Calculated properties

[r²SCAN+rVV10] C18H12N2O6 in P-1: effective electron mass at 20° to the a direction = 5.6 m0, electron effective mass along a direction 7° from [001] = 20 m0
[r²SCAN+rVV10] C24H12I4N2 in P-1: m_e* along a = 2.3 m0, electron effective mass along a direction 17° from the reciprocal axis c* = 15 m0
[r2SCAN] As1 Ca1 I1 O2 in P2_1/m: conduction-band effective mass along b = 0.39 m0, electron effective mass along a direction 19° from [001] = 1.1 m0, m_n* at 19° to the bc-plane normal = 8.1 m0
[r²SCAN+rVV10] C18H14ClF3O2 in P21: m_e* along a = 1.5 m0, conduction-band effective mass along b = 2.6 m0
[r2SCAN] Ag1 Cu1 F5 Na1 in C2/c: electron effective mass along a direction 3° from [001] = 0.94 m0, conduction-band effective mass along b = 11 m0, m_n* at 3° to the bc-plane normal = 19 m0
[r²SCAN+U] Ce3O4Br in Cmcm: m_e* along a = 0.70 m0, electron effective mass along c = 1.1 m0, conduction-band effective mass along b = 1.9 m0
[r²SCAN+U] Ni5 O8 in C2/m: electron effective mass along a direction 23° from the reciprocal axis c* = 0.97 m0, conduction-band effective mass along b = 2.5 m0, effective electron mass at 23° to the a direction = 3.7 m0
[r2SCAN] Ba1 Cu2 S4 Si1 in I222: electron effective mass along c = 0.34 m0, m_e* along a = 0.50 m0, conduction-band effective mass along b = 0.65 m0
[r²SCAN+rVV10] C12H10CoN2O6 in C2/c: electron effective mass along a direction 2° from [101] = 3.3 m0, conduction-band effective mass along b = 7.8 m0
[r²SCAN+U] LiCrP2O7 in P21: conduction-band effective mass along b = 1.9 m0, electron effective mass along a direction 19° from [001] = 2.0 m0, m_n* at 19° to the bc-plane normal = 4.4 m0
[r2SCAN] F7 Na3 Zr1 in Cm: electron effective mass along a direction 16° from [001] = 28 m0, conduction-band effective mass along b = 40 m0, m_n* at 16° to the bc-plane normal = 45 m0
[r2SCAN] SrScPO in Pmc21: electron effective mass along c = 0.64 m0, m_e* along a = 1.4 m0, conduction-band effective mass along b = 2.3 m0